Computed values

tetragonal rutile stannic oxide, substitutional Ir impurity at the Sn site (IrSn), spin state with total moment 2 μB for defect charge +1 and 1 μB for defect charge 0 by HISS => mass-weighted displacement ΔQ between the charge states (+1/0) 1.16 amu^½ Å, largest displacement of an atom between the charge states (+1/0) 0.05 Å
bare Ru(0001), band of the skeletal bend at C bonded to two C, O and Ru (mixed with the skeletal bend at CH bonded to two C and Ru; the highest in wavenumber of 4 such; one mode per cell) at the reacting site after the step Cu(acac)2 → Cu(acac)* + acac*, 1.0 nm² cell by r2SCAN+rVV10 (remark: the product may have lower forms) => share of the named motion in the band 39 %
oxygen interstitial (O_i) in the vicinity of the monolayer MoS2/a-HfO2 interface, 0.1 Å into the monolayer MoS2 from interface 1, bonded to 1 S at charge 0, bonded to 1 H + 1 Hf at charge -2, Fermi level at the VBM of monolayer MoS2, against O2 molecules by HSE06+D3(BJ) (remark: one site in one model; the defect moves or rebonds away from this site; not checked against measurements) => formation energy (charge -2) 2.39 eV
amorphous SiO2 with 4.1 OH/nm², band of the bend of CH bonded to two C and Ru (mixed with the C-C stretch of CH bonded to two C and Ru; the 3rd highest in wavenumber of 4 such; 2 modes per cell) at the reacting site before the step O-H* + O-Ru(C5H5)* → (O)2Ru* + CpH (earlier: RuCp2 binds at O-H and loses Cp as CpH), 1.5 nm² supercell by DFT (PBEsol) (remark: not checked against measurements; one small patch, and a learned potential made the glass; rough, from few k-points) => infrared intensity (per cell, summed over both in-plane directions) 52 km/mol
amorphous oxide with a metal composition of In:Ga:Zn = 4:1:1, Zn atom (bonded to 4 O; 3.85 Å from the defect) at an O vacancy holding one H (charge +1; as H on metal; the missing O was bonded to 3 In and 1 Zn; nearest metals In at 2.2 Å, In at 2.3 Å, Zn at 2.5 Å, In at 2.6 Å and Ga at 3.3 Å) by LAK on r2SCAN geometries (remark: such values missed their lab check; a learned potential made the glass) => quadrupole coupling C_Q of ⁶⁷Zn -30.5 MHz
SiH(CH3)3* dissociation into SiH(CH3)2* and CH3* on Cu(111) by harmonic transition-state theory on rev-vdW-DF2 (remark: this method missed its lab check on barriers; a lower path, on which other bonds change too, may exist; only an estimate, as no saddle converged) => log10 of the forward rate constant in s⁻¹ (200 °C) -0.5, log10 of the forward rate constant in s⁻¹ (300 °C) 1.5, log10 of the forward rate constant in s⁻¹ (400 °C) 3.0, log10 of the backward rate constant in s⁻¹ (300 °C, per site at unit coverages) 6.7, log10 of the reaction probability per collision from the gas (300 °C) -9.4
GaAlAs2 (P-4m2) with a substitutional Cd concentration of 6.8×10²⁰/cm³ (6.25% of Al lattice sites), ordered-alloy model without spin-orbit coupling, periodic arrangement of neutral dopant atoms, undoped bulk r2SCAN cell dimensions by LAK on r2SCAN geometries (remark: not checked against measurements) => number of free holes per dopant 1
otherwise H-terminated Ge(001)-(2×1), reaction AlCl3(g) → AlCl2* + Cl* (dissociative adsorption) at the two atoms of one dimer (bare Ge and bare Ge), surface cell area 2.56 nm² by r2SCAN+rVV10 (remark: this method missed its lab check on barriers; no saddle was found) => activation barrier (from the adsorbed state) 0.46 eV
Ga-Zn-O in the amorphous phase (Ga:Zn at. ratio 1:2), Zn atom (bonded to 4 O; 3.53 Å from the defect) at interstitial H (charge -1; as H on metal; nearest metals Ga at 1.5 Å, Ga at 2.6 Å, Zn at 2.9 Å, Zn at 3.0 Å and Ga at 3.1 Å) by DFT (r2SCAN) (remark: such values missed their lab check; a learned potential made the glass; usually not the lowest form at this charge; includes a lasting rearrangement of the glass) => quadrupole coupling C_Q of ⁶⁷Zn 15.5 MHz, field-gradient asymmetry η 0.36
corundum (aluminium oxide), interstitial Co atom (Co_i), charge +2, spin 3/2, about Ci symmetry, nucleus: Al with 6 O at 1.83 to 2.03 Å, 3.69 Å from the atom with the most spin, mean of 2 alike by hybrid DFT (HSE06) (remark: the isotropic part lacks core polarization) => isotropic ²⁷Al hyperfine coupling a 1.62 MHz, axial ²⁷Al hyperfine coupling b (A∥ = a + 2b) 0.53 MHz
reaction Mo(CH2CHCH2)Cp(CO)2* + H* → MoCp(CO)2* + CH3CHCH2* on Mo(111) by RPBE//rev-vdW-DF2 (remark: this method puts whole depositions too far uphill) => reaction energy (each species adsorbed separately) -0.27 eV
4H-carborundum, complex formed by Si on the C site and a C vacancy (SiC–VC), 4H polytype, charge -1, C1 symmetry, atom: the defect's Si, with 4 Si as neighbours by DFT (r2SCAN) => single-atom (Einstein) wavenumber (stiffest axis, with all other atoms held) 510 cm-1, single-atom (Einstein) wavenumber (middle axis, with all other atoms held) 499 cm-1, single-atom (Einstein) wavenumber (softest axis, with all other atoms held) 451 cm-1
reactant complex of the gas-phase oxidative addition Ir(hfac)(CO) + CH3CH2I → Ir(C2H5)(hfac)I(CO), singlet; hfac: hexafluoroacetylacetonate by ωB97M-V//ωB97X-D3(BJ) (remark: not checked against measurements) => enthalpy at 298 K relative to the separated reactants -163.7 kJ/mol
O interstitial near the m-HfO2(001)/a-SiO2 interface, 2.2 Å into the monoclinic HfO2 from interface 1, bonded to 2 Hf + 1 O at charge +2, bonded to 2 Hf + 1 Si at charge -2 by HISS (remark: one site in one model; not converged with the cell's size; its depth differs with its charge; the same calculation in HSE06 missed its lab check) => transition level above valence band of monoclinic HfO2 (+2/+1) 1.60 eV
HfZrO4 (Pc), F on O's site next to La on Zr's site, polar orthorhombic phase, Hf and Zr in alternate (001) planes, charge 0, on the O site with 2 Zr at 2.04 to 2.16 Å and 1 Hf at 2.13 Å, atom: Hf with 6 O at 2.04 to 2.29 Å and 1 F at 2.11 Å, 2.1 Å from the defect by DFT (r2SCAN) => Bader charge of Hf (ground state) 2.65 e, change in the Bader charge of Hf (from the perfect crystal) -0.01 e
C-doped 2H-MoSe2 (P63/mmc) with 2.08% of Se sites substituted (6.7×10²⁰ cm⁻³), layered bulk, neutral dopants in a periodic supercell, undoped r2SCAN+rVV10 lattice parameters, without SOC by r2SCAN on r2SCAN+rVV10 geometries (remark: not checked against measurements) => shift on doping of the lowest level into which the conduction band edge splits -0.408 eV, spectral weight of the lowest level into which the conduction band edge splits 10 %, shift on doping of the second-lowest level into which the conduction band edge splits 0.048 eV, spectral weight of the second-lowest level into which the conduction band edge splits 80 %